r2SCAN meta-GGA run on zirconium osmium silicide (ZrOsSi) (P-62m), in the ZrOsGe lattice finished: N(E) within ~0.2 eV of EF = 0.443 states/eV per atom
HSE06+D3(BJ) run on SnZrS2Te2 (P3m1) finished: N(E) within ~0.2 eV of EF = 0.092 states/eV per atom
vdW-DF-cx run on Sr-Pd-Pt compound Sr2PdPt (R3m), in the Sr2PdCu lattice finished: N(E) within ~0.2 eV of EF = 0.629 states/eV per atom, ⟨vF⟩ = 2.639 10⁵ m/s
r2SCAN+rVV10 run on lanthanum nickel copper carbide (La2NiCuC) (P4/mmm) finished: N(E) within ~0.2 eV of EF = 0.785 states/eV per atom
HSE06 hybrid DFT run on Ba-Ca-Mg-Au compound BaCaMgAu2 (I-4m2) finished: N(E) within ~0.2 eV of EF = 0.528 states/eV per atom
r2SCAN+D3(BJ) run on BiSbAs2 (R3m), +1% axial strain along [1-100] at fixed cross-section finished: N(E) within ~0.2 eV of EF = 0.145 states/eV per atom, energy relative to the unstrained structure = 0.774 meV/atom, uniaxial tensile stress (negative in compression) = 0.904 GPa
SOGGA11 run on Cu-In compound Cu2In (Cmcm) finished: N(E) within ~0.2 eV of EF = 0.304 states/eV per atom
SCAN run on Sc-Ag-Zn-Al compound ScAgZnAl (F-43m), in the ScCuZnAl lattice finished: N(E) within ~0.2 eV of EF = 0.260 states/eV per atom, ⟨vF⟩ = 8.885 10⁵ m/s